Simulation summary

| Formula | Symmetry | Theory | Remark | E_form [eV per atom] |
|---|---|---|---|---|
| K₂FeRuS₆ (potassium iron ruthenium sulfide) | R3m, No. 160 | PET-OMat-S (machine-learned potential) | - | -0.50 |
| CaNiRuGe₂ (calcium nickel ruthenium germanide) | I4̄m2, No. 119 | optB86b-vdW | doubtful: it includes the strain energy of another functional's geometry | -0.54 |
| Ti₆C₃S₂ | C2/m, No. 12 | BLYP | - | -1.17 |
| La₃ScO₆ (lanthanum scandium oxide) | R3, No. 146 | r²SCAN | - | -3.72 |
| As2Sb2TeSe2 | Pm | HSE06 | doubtful: it includes the strain energy of another functional's geometry | -0.04 |
| SrCaAu4Al2 | C2/m | mBEEF | doubtful: it includes the strain energy of another functional's geometry | -0.80 |
| GaAl₃N₃Sb | P3m1, No. 156 | r2SCAN+rVV10 | - | -1.05 |
| Ti-Ru-Ni-Al compound Ti₂RuNi₂Al₅ | P4/mmm, No. 123 | HSE06 | doubtful: it includes the strain energy of another functional's geometry | -0.65 |
| SnPt₃S₄Se₄ | Cm, No. 8 | rVV10 | - | -0.41 |
| Sr-Zn-In compound Sr₄ZnIn | P4/mmm, No. 123 | r2SCAN+SOC | doubtful: it includes the strain energy of another functional's geometry | -0.26 |
| Sc-Ru-Ir compound Sc₆RuIr₄ | Immm, No. 71 | PBEsol | - | -0.84 |
| Hg₂ZnS₃ (mercury zinc sulfide) | Cmc2₁, No. 36 | WC | doubtful: it includes the strain energy of another functional's geometry | -0.40 |
| Fr6H2BrF3 | Cm | r²SCAN | - | -1.75 |
| Mo-Pt compound MoPt₈ | I4/mmm, No. 139 | r²SCAN | - | -0.20 |
| Hf₃VN (hafnium vanadium nitride) | Cmcm, No. 63 | BEEF-vdW | doubtful: it includes the strain energy of another functional's geometry | -0.61 |
| Hf-Ta-Ir compound HfTa₄Ir₅ | P4/mmm, No. 123 | PBEsol | - | -0.62 |
| Ba-Ag-In compound Ba₂Ag₆In | P3̄m1, No. 164 | OFR2 | - | -0.20 |
| Ta₃Al₂C (tantalum aluminum carbide) | P4₁32, No. 213 | rSCAN | doubtful: it includes the strain energy of another functional's geometry | -0.55 |
| Cu-Al compound Cu₃Al₄ | R3̄m, No. 166 | PET-OMat-S (machine-learned potential) | - | -0.12 |
| LaAsTe | Pnma, No. 62 | r²SCAN | - | -1.52 |
| beta-copper(II) pyrovanadate | - | PBEsol | not the ground state | -1.70 |
| Zn₆Cd₂SeTe₇ | Pmm2, No. 25 | LDA | doubtful: it includes the strain energy of another functional's geometry | -0.26 |
| Ti-Ni compound Ti₃Ni | P6₃/mmc, No. 194 | r²SCAN | doubtful: it includes the strain energy of another functional's geometry | -0.06 |
| Ba-Cu-Zn compound Ba₂CuZn | P6₃/mmc, No. 194 | PET-OMat-S (machine-learned potential) | - | -0.13 |